DFT results

| Compound | Space group | System | Theory | Result |
|---|---|---|---|---|
| monoclinic ZnCd₅Be₂S₄Te₄ | Cm | - | HSE06 | ΔE_mix vs. Pm Cd₃BeS₂Te₂ and Pm Zn₃BeS₂Te₂ -9.376 meV atom⁻¹ |
| Cu5Al2Si | I4/mmm | (100) surface, 9.4 Å film | r2SCAN | avg. NN distance rNN 2.481 angstrom; vertical distance between the film's topmost and bottommost nuclei 7.880 angstrom; shortest nearest-neighbor distance 2.418 angstrom |